Simulation summary

Bi5In2O12 in C2/m | r2SCAN+rVV10 | formation energy -1.34 eV per atom
PbFCl-type barium fluoride bromide | DFT-r2SCAN | D_calc 5.13 g cm⁻³ | ΔE vs. competing phases -66 meV atom⁻¹ | energy of cohesion 4.86 eV per atom; vs experimental value: density = 4.96 g/cm³ (291 K)
orthorhombic S2Sc4Si in Cmc2_1 | DFT-r2SCAN | bulk modulus K 90 GPa
tetragonal La2O6W in I-42m | DFT-r2SCAN | D_calc 6.18 g cm⁻³ | ΔE vs. competing phases 105 meV atom⁻¹ | energy of cohesion 6.82 eV per atom